At the transition-state theory on rev-vdW-DF2//r2SCAN+rVV10 (no better than guessing on published processes) level, the initial uptake of (2,4-dimethylpentadienyl)(ethylcyclopentadienyl)ruthenium after the inhibitor bis(dimethylamino)dimethylsilane (100 Pa; a layer with a one-molecule gap in each cell wherever it stays, which leaves SiOCH with none) on bare Ru(0001) against SiOCH (modelled by methylated amorphous SiO₂ with 2.8 Si-CH₃ and 1.4 OH per nm²) (precursor supplied at 10 Pa) (remark: this method missed its lab check on sticking probabilities; first steps on ideal surfaces, not a film's selectivity; one patch of a glass that a learned potential made; the slab may have a lower form; this approach missed its lab check on selectivity; uptake on Ru(0001) may be too high; uptake on SiOCH may be too low) shows a log10(R_Ru(0001)/R_SiOCH) for uptake at 250 °C of 10.9 and a log10(R_Ru(0001)/R_SiOCH) for uptake at 350 °C of 9.6.